Computed values

Q: What does transition-state theory on r2SCAN+rVV10 give for a single adatom of Fe at a step of type A (square microfacet) on Re(0001) (remark: this method missed its lab check on barriers)?
A: The hopping rate per path along the step edge, at its foot, at 25 °C is 80 s⁻¹, the hopping rate per path along the step edge, at its foot, at 100 °C is 12000 s⁻¹, the hopping rate per path along the step edge, at its foot, at 250 °C is 3.4e+06 s⁻¹ and the hopping rate per path along the step edge, at its foot, at 400 °C is 7.9e+07 s⁻¹.

Task: estimate the B3LYP-D4/C-PCM result for the intermediate (IM) on the aqueous-phase pathway for Zn–Se bond breaking by HCl in the Zn(OH)(H<sub>2</sub>O)<sub>2</sub>-SeH cluster model of ZnSe (3 further explicit waters, etchant at 1 mol/L, its parts already together, a path on which the metal first binds the new group; at this point: with the bond whole and a new group other than water on the metal).
Answer: internuclear distance of the scissile Zn–Se bond to the leaving group 2.416 Å, new-bond length d(Zn–Cl) 2.290 Å and angle between the newly bound group and the leaving group at the reaction center 128 °

Q: What does DFT (PBEsol) give for the band of the rock of NH2 bonded to Si (mixed with the Si-N stretch of NH2 bonded to Si; motion of the slab's own bonds; the lower in wavenumber of 2 such; one mode per cell) at the reacting site after the step N-H* + HfBr4 → N-HfBr3* + HBr on (0001)-oriented β-Si<sub>3</sub>N<sub>4</sub> with 6.0 NH<sub>2</sub> and 6.0 NH surface species per nm² (1.5 nm² surface cell) (remark: not checked against measurements; the product may have lower forms; less sure, as it couples to atoms that were held; rough, from few k-points)?
A: The IR intensity per cell summed over both in-plane directions is 44 km/mol.

Task: estimate the DFT (r2SCAN) result for a Ga atom (bonded to 4 O at 1.80 to 1.93 Å) (the higher in coupling of 2 such) in amorphous Ga-Zn-O with Ga:Zn = 2:1 (defect-free, melt-quenched sample 5) (remark: such values missed their lab check; a learned potential made the glass).
Answer: quadrupole interaction constant C_Q of the ⁷¹Ga nucleus -12.2 MHz and η<sub>Q</sub> 0.70

Q: What does r2SCAN on r2SCAN+rVV10 geometries give for a surface Co atom (bonded to H and 9 Co, and to Si of the adsorbate; 0.1 Å above the adsorbate-free surface's top heavy atom; one of 4 alike) beside intact adsorbed Si2H6 on adsorbate-free Co(0001) (coverage = 1.19/nm2) (remark: partly dissociated, with a bond stretched by over 18%; at best metastable, as a reacted form is lower)?
A: The ground-state Bader charge of Co is -0.11 e, the QTAIM charge of Co in the presence of the core hole, including the hole's charge is -0.15 e, the local spin magnetic moment on Co in the ground state is 1.43 μ_B, the μ<sub>spin</sub>(Co) with the core hole is 0.34 μ_B and the range of initial-state Co 2p3/2 core-level shifts among like atoms (max − min) is 0.06 eV.

Task: estimate the HSE06 on r2SCAN+rVV10 geometries result for Ga-doped tetragonal (P42/nmc) Hf<sub>0.75</sub>Zr<sub>0.25</sub>O<sub>2</sub> with Ga on 12.5% of cation sites and compensating vacancies on 3.12% of O sites (stress-free, Hf<sub>21</sub>Zr<sub>7</sub>Ga<sub>4</sub>O<sub>62</sub> SQS supercell, one configuration) (remark: the same calculation in r2SCAN+rVV10 missed its lab check; the tetragonal cell is distorted, and is tetragonal only on average).
Answer: total energy difference with respect to the polar Pca2_1 polymorph -27.2 meV per formula unit

Q: What does DFT (PBEsol) give for nickel at a Σ13 (510)[001] symmetrical tilt grain boundary in body-centered cubic molybdenum (boundary loaded with 1.32 solute atoms per nm²) (remark: the same calculation in r2SCAN missed its lab check)?
A: The most negative segregation energy among the sites, from the most stable site in bulk Mo (negative = attractive) is -1.54 eV.

Task: estimate the DFT (r2SCAN) result for Nd-substituted m-phase HfO<sub>2</sub> (P21/c) with a Nd cation fraction of 6.25% and a compensating O-vacancy fraction of 1.56% (epitaxial constraint: polar phase (001), biaxial strain 0%, orientation of lowest energy for this phase, 1 SQS, Hf<sub>30</sub>Nd<sub>2</sub>O<sub>63</sub>) (remark: not checked against measurements).
Answer: mean static relative permittivity at constant strain 18.1, static permittivity normal to the film at fixed strain, with its long axis along the film's normal and its twofold axis in the film's plane 15.5, ⟨ε<sub>∞</sub>⟩ 4.55, minimum principal value of the static relative permittivity tensor at fixed strain 15.2, intermediate principal value of the clamped static dielectric tensor 19.5 and greatest principal value of the static relative permittivity tensor at zero strain change 19.8

Q: What does harmonic transition-state theory on rev-vdW-DF2 give for the reaction CNH2* → NH2* + C* on Al/Co-terminated CoAl(110) (remark: this method missed its lab check on barriers)?
A: The log10 k<sub>b</sub> (s⁻¹ per site, unit coverages) at 300 °C is 2.5.

Q: What does rev-vdW-DF2 give for atomic I coadsorbed with 5.9 preadsorbed CH<sub>3</sub> per nm² on Ru(0001) (supercell area of 1.02 nm²)?
A: The net atoms-in-molecules (AIM) charge of the adsorbate is -0.20 e, the adsorption-induced work function change is 0.36 eV and the largest harmonic frequency of the adsorbed species is 124 cm-1.

Q: What does r2SCAN ΔSCF on r2SCAN+rVV10 geometries give for an N atom (bonded to 2 C and Si, and to Ir of the surface) of intact adsorbed SiH3(NMe2) on Ir(111), with a quarter layer of O in fcc hollows (2×2) (coverage 0.98 per nm²) (remark: not checked against measurements; at best metastable, as a reacted form is lower)?
A: The core-level N 1s binding-energy shift (relative to N bonded to 2 C and Si in gaseous SiH3(NMe2), after adding the adsorbate-free surface's work function) is 0.44 eV, the initial-state part of the N 1s shift (relative to N bonded to 2 C and Si in gaseous SiH3(NMe2), after adding the adsorbate-free surface's work function) is 3.25 eV and the final-state (screening) part of the N 1s shift (relative to N bonded to 2 C and Si in gaseous SiH3(NMe2), after adding the adsorbate-free surface's work function) is -2.81 eV.

Q: What does r2SCAN molecular dynamics give for one impact of a neutral 25 eV Ar atom on Cl/Si(100)-(2×1) at 1 ML, one Cl on every dimer atom, with 3.4 per nm² of the Cl exchanged for F (incident along the surface normal, aim point 0.1 Å from the topmost Si, trajectory 0.58 Å from F (1.5 Å above the top) and 0.10 Å from a top Si, T = 0 K) (remark: one trajectory, not a mean)?
A: The maximum F recoil energy in the slab is 14.55 eV.

Q: What does transition-state theory on RPBE//r2SCAN+rVV10 give for the reaction O-SnBr3* + H2O → O-SnBr2(OH)* + HBr (co-reactant's ligand exchange; following O-H* + SnBr4 → O-SnBr3* + HBr; the grafted Sn is bonded to three O of the surface) on amorphous InGaZnO<sub>4</sub> with 6.9 OH/nm² (1.16 nm² supercell) (remark: r2SCAN+rVV10 missed its lab check on barriers; a lower path may exist; one patch of a glass that a learned potential made; other bonds change too; the barrier may be largely the molecule's release from another site; the saddle may be that of another motion; this method's largest rise lies between other states)?
A: The log10(k/s⁻¹) from the adsorbed state at 400 °C is 4.2.

Q: What does HSE06 on r2SCAN geometries give for an In atom (bonded to 5 O at 2.05 to 2.21 Å) in amorphous In-Zn oxide (In:Zn = 5:1) (defect-free, quenched sample 7) (remark: such values missed their lab check, which had only other elements; a learned potential made the glass; the sign means little, as η is near 1)?
A: The ¹¹⁵In C_Q is 139 MHz.

Task: estimate the B3LYP-D4/C-PCM result for the intermediate in the aqueous cleavage of the Si-C bond of Si(OH)F2-CH2SiH3 (a cluster model of SiC or SiCO) by F⁻ with NH4⁺ (3 further explicit waters, etchant at 1 mol/L, its parts already together, associative path; at this point: adduct).
Answer: internuclear distance of the scissile Si–C bond to the leaving group 1.867 Å

Task: estimate the DFT (PBEsol) result for wurtzite BeO doped with 25% Zn on the cation sites (stress-free, single Be<sub>36</sub>Zn<sub>12</sub>O<sub>48</sub> special quasirandom structure, collective polarization reversal through the hexagonal-BN-like intermediate) (remark: the same calculation in r2SCAN+rVV10 missed its lab check; real films switch at far lower fields).
Answer: forward-switching intrinsic E<sub>c</sub>, from the steepest gradient of the energy–polarization path 39.3 MV/cm and intrinsic coercive field for backward switching, from the steepest slope of the energy path 38.1 MV/cm